Experimentally, InGaZnO4 (R-3m) has a density of 6.1 g/cm³ (single crystal, epitaxial film, X-ray reflectivity).
Task: estimate the PBE result for rhombohedral indium gallium zinc oxide (InGaZnO<sub>4</sub>) (R3m) (-0.75% biaxial strain in the (0001) plane).
Answer: unit-cell edge length a 3.331 angstrom, cell length c 26.29 angstrom, theoretical density 6.190 g/cm3, mean nearest-neighbour distance 2.005 angstrom, shortest bond length from In to its first coordination sphere 2.210 angstrom and longest In–neighbour distance in the first coordination sphere 2.212 angstrom

Task: estimate the PBEsol result for tetragonal MgLu<sub>2</sub>O<sub>4</sub> (I4/mmm).
Answer: unit-cell edge length a 3.731 angstrom, cell length c 11.49 angstrom, theoretical density 9.102 g/cm3 and mean nearest-neighbour distance 1.996 angstrom

Task: estimate the PET-OMat-S (machine-learned potential) result for rock-salt chromium monocarbide.
Answer: incompressibility 286 GPa

Q: What does PBEsol give for AuScSe2 (P3m1)?
A: The cell volume per atom is 24.6 Å³/atom.